crystal & system & functional & remark & (+1/-1) charge transition level above the VBM of 4H-SiC [eV] \\
\hline
Si-site La near the boundary between SiO$_2$ and polar-face 4H-SiC & 3.0 Å into the amorphous SiO2 from interface 2, the C face, (000-1), of 4H-SiC against SiO2, at a site bonded to 1 C + 3 O & HISS & one site in one model; includes a wider rearrangement of the stack; not converged with the cell's size; the same calculation in HSE06 missed its lab check & 2.36 \\